Computed values

* GaEt3 adsorbed on hydroxylated hexagonal La2O3(0001), with 10.0 OH per nm², adsorbed without dissociation, 0.83/nm²: rev-vdW-DF2//r2SCAN+rVV10 (remark: not checked against measurements; one of several forms of this termination; the surface is metastable, as it has a lower form) adsorption energy (negative if bound) -1.41 eV